At the MACE-MPA-0 (machine-learned potential) level, Hf3Si3N8 (Pm) shows a minimum optical phonon frequency ω_min at the Γ point (imaginary modes negative) of 49.58 1/cm.